compound, system, method, remark, "binding energy of occupied level 31 (counted from the highest, with levels of like energy grouped) [eV]", "binding energy of occupied level 32 (counted from the highest, with levels of like energy grouped) [eV]", "binding energy of occupied level 33 (counted from the highest, with levels of like energy grouped) [eV]"
gaseous Ru(CO)(tBu-dad), "name: carbonyl(1,4-di-tert-butyl-1,4-diazabutadiene)ruthenium", G0W0@ωB97X-D3(BJ)//ωB97X-D3(BJ), not checked against measurements; a ground state's spin is unsure, 27.3, 28.1, 32.8